Computed values

| Crystal | System | Theory | Remark | Nuclear quadrupole coupling constant C_Q of ¹⁷O [MHz] | EFG asymmetry parameter η |
|---|---|---|---|---|---|
| amorphous InGaZnO_x (In/Ga/Zn molar ratio 1/1/4) | O atom (bonded to 1 Ga and 3 Zn; 2.87 Å from the defect) at an O vacancy (charge 0; the missing O was bonded to 2 Ga and 2 Zn; nearest metals Ga at 1.5 Å, Ga at 1.6 Å, Zn at 2.5 Å, Zn at 2.8 Å and Zn at 3.3 Å) | r²SCAN | such values missed their lab check; a learned potential made the glass; includes a lasting rearrangement of the glass | 1.21 | 0.50 |